Calculated properties

crystal	symmetry	system	method	remark	result
Ir	Fm-3m	Re on Ir's site at the coherent twin boundary on (111)	r2SCAN	this method missed its lab check; the reference site may not be converged	change in fault energy per 1% of sites, estimated for a dilute random solid solution -7.3 mJ/m²
a-GaZnO (Ga:Zn = 1:5)	-	Zn atom (bonded to 4 O; 3.54 Å from the defect) at an O vacancy holding one H (charge +1; as H on metal; the missing O was bonded to 1 Ga and 3 Zn; nearest metals Zn at 1.5 Å, Zn at 2.1 Å, Zn at 2.1 Å, Ga at 2.4 Å and Zn at 3.4 Å)	r2SCAN	not checked against measurements; a learned potential made the glass; without the cell's charged background, about 0.2 eV higher per unit of positive charge; with the core hole its sign may differ	initial-state Zn 1s core-level binding energy shift relative to the Zn average in the defect-free film -0.15 eV; defect-induced initial-state shift in the Zn 1s binding energy of the same atom -0.15 eV
Ca₄In₂N	I4₁/amd	structure optimized with r2SCAN	LAK	-	mean Fermi velocity vF 5.21 ×10⁵ m/s
α-cristobalite SiO₂(101) surface with a single-silanol density of 4.9 nm⁻²	-	reaction O-HfCl3* + HCOOH → O-HfCl2(O2CH)* + HCl (co-reactant's ligand exchange; following O-H* + HfCl4 → O-HfCl3* + HCl; the grafted Hf is bonded to one O and one OH of the surface), periodic surface cell, 1.63 nm²	transition-state theory on HSE06-D3(BJ)//r²SCAN+rVV10	r2SCAN+rVV10 missed its lab check on barriers; the products lie above the transition state; the saddle may be that of another motion	common logarithm of the barrier-crossing frequency per free site, in s⁻¹, from the gas at 1 Torr and 200 °C 2.3; common logarithm of the barrier-crossing frequency per free site, in s⁻¹, from the gas at 1 Torr and 300 °C 2.1; common logarithm of the barrier-crossing frequency per free site, in s⁻¹, from the gas at 1 Torr and 400 °C 2.0; log10[k(100 °C)/s⁻¹], starting from the adsorbed state 2.0; log10[k(200 °C)/s⁻¹], starting from the adsorbed state 4.4; log10[k(300 °C)/s⁻¹], starting from the adsorbed state 5.9
amorphous Si3N4 with 4.3 NH2 and 4.3 NH per nm²	-	reaction [C5H7O2]* + Ru(chd)(CO)3 → [C5H7O2]Ru(chd)(CO)2* + CO (Ru(chd)(CO)3 = tricarbonyl(1,3-cyclohexadiene)ruthenium) at a full inhibitor layer of acetylacetone (enol) (bound by Hacac + NH2* → C5H7O2* + NH3; 3.4 per nm²), less one molecule per cell,, 1.16 nm² cell	ωB97M-V//r²SCAN+rVV10	not checked against measurements; a lower path may exist; from a constrained structure, not a true saddle; its edge-sharing tetrahedra may be unusually reactive; one patch of a glass that a learned potential made; the slab has a lower form	transition-state level, with the zero of energy at the separated reactants 1.06 eV; activation barrier from the adsorbed state 1.92 eV
monoclinic (P21/c) HfO2 with Gd on 6.25% of the cation sites, Si on 3.12% of the cation sites and compensating vacancies on 1.56% of the O sites	-	stress-free, one quasi-random Hf29Gd2SiO63 cell	LDA	-	average clamped static dielectric constant 17.5; lowest eigenvalue of the clamped static dielectric tensor 14.8; middle eigenvalue of the static dielectric tensor at fixed strain 17.7; highest principal component of the static clamped-strain permittivity 20.1
C2H4 adsorbed on Si-terminated Mo3Si(110)	-	-	RPBE//rev-vdW-DF2	the same calculation in rev-vdW-DF2 missed its lab check	surface binding energy of the adsorbate, Eb (negative if bound) -0.15 eV; formation energy with CH₄(g) and H₂(g) as reference states 2.28 eV
near-interface C dangling-bond defect (three Si neighbors) in the polar-face SiO₂/4H-SiC stack after substitution of N for the undercoordinated atom	-	at a depth of 0.9 Å in 4H-SiC, measured from interface 2 between its C face (000-1) and SiO₂	r2SCAN	one site in one model; not checked against measurements	passivation reaction energy (negative if exothermic) exchanging atoms with N2 molecules and graphite (Fermi level at mid-gap of 4H-SiC) -3.19 eV
In-Ga-Zn oxide (amorphous, 4:1:1 metal atomic ratio)	-	In atom (bonded to 5 O and 1 H; to 5 O without the defect; 2.09 Å from the defect) at interstitial H (charge -1; as H on metal; nearest metals In at 1.9 Å, In at 2.1 Å, In at 2.9 Å, In at 3.0 Å and Zn at 3.4 Å)	LAK on r²SCAN geometries	such values missed their lab check, which had only other elements; a learned potential made the glass; usually not the lowest form at this charge; the sign means little, as η is near 1	C_Q(¹¹⁵In) -248 MHz
gaseous N,N'-diisopropylformamidine (HiPr-fmd)	-	N atom (bonded to 2 C), molecule in vacuo	r²SCAN+rVV10	-	shortest N–C bond length 1.27 angstrom; N-C bond length (max) 1.45 angstrom
an O vacancy near the interface of Al2O3 on Al0.25Ga0.75N(0001)	-	3.0 Å into the amorphous Al2O3 from interface 1, the Ga face, (0001), of Al0.25Ga0.75N against Al2O3, at a site bonded to 4 Al	r2SCAN	one site in one model; a lower structure may be missing; the same calculation in HSE06 missed its lab check	effective U for charge state +1 0.22 eV
Σ65 (970)[001] symmetric tilt grain boundary in bcc Ta	-	-	PBEsol + Landauer transport	the same calculation in r2SCAN missed its lab check	AR 0.473 fΩ m²; average electron reflection coefficient 45.6 %; area-normalized Landauer conductance 0.9629 ×10¹⁵ S/m²
NH₂/H-terminated AlN(10-10), with one NH₂ per surface Al and one H per surface N	-	reaction N-H* + N-AlCl2* → (N)2AlCl* + HCl (later ligand exchange; following N-H* + AlCl3 → N-AlCl2* + HCl; the grafted Al is bonded to one N and two NH2 of the surface), periodic surface cell, 0.93 nm²	transition-state theory on ωB97M-V//r²SCAN+rVV10	r2SCAN+rVV10 missed its lab check on barriers; may be largely strain; other bonds change too; the products lie above the transition state; the saddle may be that of another motion	lg(k/s⁻¹) at 100 °C -13.0; lg(k/s⁻¹) at 200 °C -7.4; lg(k/s⁻¹) at 300 °C -3.8; lg(k/s⁻¹) at 400 °C -1.2
SiBr₃ on Si-terminated C54-TiSi₂(111)	-	-	rev-vdW-DF2	this method missed its lab check	formation energy relative to HBr(g), SiH₄(g) and H₂(g) -3.37 eV
isolated neutral Ba–Os atom pair	-	lowest-lying state found, measured from the free-atom dissociation limit	scalar-relativistic LDA	not checked against measurements; lacks spin-orbit coupling, which matters here	potential energy of interaction with the atoms 2 Å apart -2.417 eV; potential energy of interaction with the atoms 2.2 Å apart -3.822 eV
gas-phase dissociative ionization e⁻ + InEt(hmds) → In(hmds) + C2H5⁺ + 2 e⁻	-	hmds: bis(trimethylsilyl)amido	r²SCAN-D4//ωB97X-D3(BJ)	not checked against measurements	reaction threshold energy from thermochemistry at 0 K 8.78 eV
SiH₂* → SiH* + H* on Co/Si-terminated CoSi(100)	-	-	harmonic transition-state theory on RPBE//rev-vdW-DF2	-	log10 kf(200 °C) in s⁻¹ 11.3; log10 kf(300 °C) in s⁻¹ 11.7; log10 kf(400 °C) in s⁻¹ 11.9; log10 of the backward rate constant in site⁻¹ s⁻¹ at 300 °C and unit coverages 12.8
sapphire (aluminium oxide)	-	substitutional Ge on the Al site (GeAl), charge -2, spin 1/2, about C3 symmetry, nucleus: Al with 6 O at 1.84 to 2.00 Å, 4.52 Å from the atom with the most spin, mean of 3 alike	DD-PBE0 on HSE06 geometries	this charge is never the stable one	aluminum-27 nuclear quadrupole coupling eQV_zz/h 2.49 MHz; spin density integrated over the atom's Voronoi cell 0.002 electrons
disordered RuO2 layer on Ru(0001), with 3.8 OH per nm² (a model of ruthenium's native oxide)	-	reaction O-H* + MoOCl4 → O-MoOCl3* + HCl, 1.57 nm² cell	optB88-vdW//r²SCAN+rVV10	r2SCAN+rVV10 missed its lab check on barriers; includes a rearrangement of the surface; its electronic state is in doubt; one patch of a glass that a learned potential made; other bonds change too	activation barrier from the adsorbed state 0.80 eV
In-Ga-Zn oxide (amorphous, 10:1:1 metal atomic ratio)	-	O atom (bonded to 3 In and 1 Zn at 2.06 to 2.36 Å), quenched, defect-free, sample ID 3	r²SCAN with semicore states	such values missed their lab check; a learned potential made the glass	C_Q(¹⁷O) -2.36 MHz
gas-phase reaction Mg(acac)2(NMe3) → Mg(acac)2 + NMe3	-	acac: acetylacetonato	r²SCAN-D4//PBE0-D3(BJ)	not checked against measurements	bond strength as the dissociation enthalpy at T = 298 K 64.3 kJ mol⁻¹
the gas-phase dissociation BBrI → BI + Br	-	-	B2GP-PLYP-D3(BJ)//ωB97X-D3(BJ)	not checked against measurements	bond dissociation energy D_0 3.03 eV
reaction of HF₂⁻(aq) with the low-k SiOCH model cluster Si(CH₃)₂(OH)-OSiH₃ that cleaves the Si–O bond	-	3 additional explicit water molecules, 1 M etchant, associative mechanism	LC-ωPBE-D3(BJ)/SMD//B3LYP-D4	this method missed its lab check	Gibbs free energy barrier at 25 °C (largest rise from the reactants or any preceding minimum) 76.7 kJ mol⁻¹; log10 of the per-bond transition state theory rate in s⁻¹ at 25 °C in 1 M etchant -0.6
hydrogen-terminated germanium (100)-(2×1) with one hydrogen atom at each end of every dimer	-	band of the N-C stretch of CH3 bonded to N (mixed with the C-C stretch of CH3 bonded to C; skeletal bend at Hf bonded to Ge and three N; the lower in wavenumber of 2 such; 3 modes per cell) at the reacting site after the step Ge-H* + Hf(NEtMe)4 → Ge-Hf(NEtMe)3* + HNEtMe, supercell cross-section 1.3 nm²	r²SCAN+rVV10	not checked against measurements; this method's intensities are noisy on Si and Ge, and weak ones by twofold or more; the product may have lower forms	infrared intensity I⊥ (per cell, field perpendicular to the surface plane) 15 km/mol
gaseous Hf(OiPr)2⁻	-	anion of: diisopropoxohafnium	ωB97M-V//ωB97X-D3(BJ)	-	spin multiplicity of the ground state 2
planar-constrained hexagonal h-Al₀.₇₅Sc₀.₂₅N with 8.33% of the cations replaced by B	-	in-plane cell vectors of the wurtzite phase's (0001) plane scaled by +1% biaxial strain, one special quasi-random Al₃₂Sc₁₂B₄N₄₈ cell	HSE06 on r²SCAN+rVV10 geometries	not checked against measurements	valence band maximum relative to that of the wurtzite film, aligned at the anions 0.28 eV; lowest unoccupied level with respect to that of the wurtzite film, using the anions for alignment -0.09 eV
pristine Cu₂O(111)	-	ordered monolayer of the carboxylic acid C13H23F3O2 (R-COOH → RCOO* + H*, R = 12,12,12-trifluorododecyl, H* on a surface anion), packing density 2.15 molecules/nm², 2 per supercell	rev-vdW-DF2	this kind of calculation missed its lab check; such tilts were far too large; a non-stoichiometric surface may be more stable; protons moved, so the layer isn't quite the equation's product; includes a rearrangement of the surface	mean tilt angle θ of the tails relative to the surface normal 67.5 deg
elementary step Al(CH₃)₃* + * → Al(CH₃)₂* + CH₃* on Al-terminated Al₃Ta(110)	-	-	harmonic transition-state theory on RPBE//rev-vdW-DF2	the saddle is mainly another motion than the bond's breaking	log10 kf(200 °C) in s⁻¹ 9.8; log10 kf(300 °C) in s⁻¹ 10.3; log10 kf(400 °C) in s⁻¹ 10.7; log10 of the backward rate constant in site⁻¹ s⁻¹ at 300 °C and unit coverages 8.8; base-10 logarithm of the reactive sticking coefficient at 300 °C -6.2
alpha-gallia	R-3c	substitutional Fe on the Ga site (FeGa), defect conc. 1E20/cm³, zero charge, 5 unpaired e⁻, directional avg.	r²SCAN + T-matrix and Boltzmann transport	this method missed its lab check; leaves out scattering by the defect's spin or reorientation	loss of lattice thermal conductivity (LTC) at 300 K 0.46 %; increase in thermal resistivity at 300 K 0.29 m K/kW
Hhfac adsorbed on Rh(111)	-	Hhfac: hexafluoroacetylacetone (enol)	rev-vdW-DF2	this method missed its lab check on binding energies	ΔG of adsorption at 200 °C and a pressure of 10 Pa, harmonic adsorbate model -0.41 eV; ΔG of adsorption at 300 °C and a pressure of 10 Pa, harmonic adsorbate model -0.10 eV; ΔG of adsorption at 400 °C and a pressure of 10 Pa, harmonic adsorbate model 0.20 eV
PH₃ adsorbed on the Al/Ni-terminated NiAl(110) surface	-	-	RPBE//rev-vdW-DF2	the same calculation in rev-vdW-DF2 missed its lab check on binding energies	ΔG of adsorption at 200 °C and a pressure of 10 Pa, harmonic adsorbate model 0.70 eV; ΔG of adsorption at 300 °C and a pressure of 10 Pa, harmonic adsorbate model 0.92 eV; ΔG of adsorption at 400 °C and a pressure of 10 Pa, harmonic adsorbate model 1.15 eV
ZnO (zinc(II) oxide)	-	substitutional Au on the Zn site (AuZn), charge 0, spin 1/2, about Cs symmetry, nucleus: O with 3 Zn at 1.97 to 1.98 Å and 1 Au at 2.25 Å, 2.25 Å from the atom with the most spin	HSE06	-	local p-channel spin population (PAW-sphere projection) 0.195 electrons